{"compound": "HZO", "space_group": "#65", "system": "point defect La_Hf", "method": "DFT-r2SCAN", "nearest-neighbour La–O distance, charge state +1 [Å]": 2.28, "distance of the La atom from the lattice site, charge +1 [Å]": 0.48}
{"compound": "orthorhombic MgZnO2", "space_group": "#26", "system": "point defect La_Zn, an ordered alloy", "method": "DD-RSH-CAM", "nearest-neighbour La–O distance, charge state +1 [Å]": 2.23, "distance of the La atom from the lattice site, charge +1 [Å]": 0.06}